First-principles data

the reaction Ru(C6H6)(chd)* → Ru(chd)* + C6H6* on Ru(0001) precovered with 7.5 H per nm², 1.59 nm² cell, chd: 1,3-cyclohexadiene
functional: harmonic transition-state theory on rev-vdW-DF2
remark: this method missed its lab check on clean surfaces' barriers; the path may rise further; any barrier to entering the layer is left out; only an estimate, as no saddle converged; may be too fast, as any rise to the separated fragments isn't counted
log10 of the unblocked reaction probability per gas-surface encounter at 300 °C (no blocking by the layer): -0.1

reaction Mo((CH3)3CN)2(N(CH3)2)2* → Mo((CH3)3CN)2(N(CH3)2)* + N(CH3)2* on Mo(110) precovered with 1.7 N(CH3)2 per nm², A = 1.75 nm²
functional: harmonic transition-state theory on RPBE//rev-vdW-DF2
remark: may be too fast, as any rise to the separated fragments isn't counted
log10 of the unblocked reaction probability per gas-surface encounter at 300 °C (no blocking by the layer): -19.2